Computed values

GGA-PBE run on HfTa3C4 (space group R-3m), B substituting for C (next to 2 Hf and 4 Ta), under +3% of biaxial strain in the (111) plane, 1 in 16 finished: substitutional energy = 0.15 eV
GGA-PBEsol run on AlAg (space group P2/m), substitutional Au impurity at the Ag site (AuAg) (next to 10 Ag and 2 Al), substituted fraction x = 1/16 (remark: doubtful: it includes the strain energy of another functional's geometry) finished: substitutional energy = -0.24 eV
GGA-PBEsol run on wurtzite gallium arsenide, substitutional Sc impurity at the Ga site (ScGa), substituted fraction x = 1/24 finished: substitutional energy = -0.55 eV
SevenNet-l3i5+D3(BJ) (machine-learned potential) run on CdO (cadmium oxide) (space group P42/mnm), substitutional N impurity at the O site (NO), substituted fraction x = 1/16 finished: substitutional energy = 4.01 eV
GGA-PBEsol run on MoW3O12 (space group Amm2), substitutional F impurity at the O site (FO) (site 4 of 5), substituted fraction x = 1/24 finished: substitutional energy = -1.22 eV
revPBE run on half-Heusler PtTiGe, substitutional Ni impurity at the Pt site (NiPt), substituted fraction x = 1/8 (remark: doubtful: it includes the strain energy of another functional's geometry) finished: substitutional energy = 0.80 eV
MACE-MPA-0 (machine-learned potential) run on ZrWC2 (space group R-3m), Hf substituting for Zr, 1 in 7 finished: substitutional energy = -0.24 eV
GGA-PBEsol run on In4CuAg (space group I422), substitutional Li impurity at the Ag site (LiAg), substituted fraction x = 1/4 finished: substitutional energy = -0.41 eV
SevenNet-0 (machine-learned potential) run on InGaAsSb (space group R3m), Cd substituting for In, 1 in 7 finished: substitutional energy = 0.15 eV
PBE+D3 run on gamma-zinc chloride, substitutional Ga impurity at the Zn site (GaZn), substituted fraction x = 1/8 (remark: doubtful: it includes the strain energy of another functional's geometry) finished: substitutional energy = 1.20 eV
PET-OMat-S (machine-learned potential) run on GeSi4C (space group P3m1), substitutional In impurity at the Ge site (InGe), at a (0001) biaxial strain of -2% (ordered structure's axes), site fraction 1/4 finished: substitutional energy = 1.21 eV
MACE-MPA-0 (machine-learned potential) run on Ru3OsB8 (space group Amm2), substitutional Mn impurity at the Ru site (MnRu) (site 2 of 2), substituted fraction x = 1/9 finished: substitutional energy = 0.13 eV
GGA-PBEsol run on CuAl2 (space group P-3m1), substitutional Sn impurity at the Al site (SnAl), substituted fraction x = 1/18 finished: substitutional energy = 0.70 eV
vdW-DF-cx run on PdSe2 (space group Pa-3), Au substituting for Pd, 1 in 8 (remark: doubtful: it includes the strain energy of another functional's geometry) finished: substitutional energy = 1.06 eV
PET-OMAD-S+D3(BJ) (machine-learned potential) run on ZnCdMgTe3 (space group P63mc), substitutional Cl impurity at the Te site (ClTe) (next to 1 Cd and 3 Mg), substituted fraction x = 1/18 finished: substitutional energy = -0.75 eV
GGA-PBE run on HfTiO4 (hafnium titanate) (space group P21212), substitutional vanadium impurity at the Ti site, substituted fraction x = 1/4 finished: substitutional energy = 2.32 eV